Calculated properties

compound & symmetry & system & method & result & experimental value \\
\hline
tantalum metal (Ta) & Im$\bar{3}$m, cubic & - & r²SCAN & mass density 16.65 g cm⁻³; decomposition energy (negative if stable) 9 meV atom⁻¹; cohesive energy (E$_{coh}$) 7.96 eV atom⁻¹; density of states at the Fermi level 1.23 per eV per atom & density 16.654 g/cm³ (given as specific gravity), cohesive energy 8.02 eV per atom (sublimation energy) \\
TlLaOF$_{2}$ & P4/nmm, tetragonal & - & vdW-DF-cx & mean atomic volume 18.0 Å^3/atom & - \\
TaSbO$_{5}$ & P$\bar{1}$, triclinic & - & r²SCAN & rigidity modulus 89 GPa; E 220 GPa & - \\
bismuth sulfide chloride (BiSCl) & P$\bar{3}$m1, trigonal & (0001) facet & r²SCAN+rVV10 & ionization potential 6.94 eV & - \\
H3C–Si–NH–Si(O)(O)–CH3 dimers at +2% strain & - & - & r²SCAN ΔSCF with a full core hole & core-level shift (CLS) of O 1s -0.62 eV; Si 2p chemical shift for the right-hand atom 2.66 eV & - \\
AcRu$_{2}$ & P6$_{3}$/mmc, hexagonal & - & PBE & calculated band gap 0.00 eV & - \\
W8Si16H & Pmm2 & no spin & r²SCAN & ΔH$_{f}$ -0.23 eV atom⁻¹ & - \\
SnSe with 35% SnS, doped with 10^19.86 cm⁻³ Na, grown at 480 °C with anion share 1 & - & - & VASP (PBEsol with hybrid band edges) & common logarithm of the number of holes per cubic centimeter 19.86; compensating charge density (log10 of the value in cm⁻³) 15.1; log10 of the solid solubility limit in atoms/cm³ 20.07; dopant supersaturation -0.0777 eV & - \\